Formula; Theory; Remark; Distance to the nearest Ti atom (at its lowest site) [Å]; Height above the clean surface's outermost atom (at its lowest site) [Å]; Bader charge (at its lowest site) [e]; Magnitude of its Hirshfeld spin moment (at its lowest site) [μB]
a single Cu adatom on one layer of pseudomorphic Ti on Ta(110); DFT (PBEsol); the added element's arrangement is assumed; 2.52; 1.78; -0.73; 0.06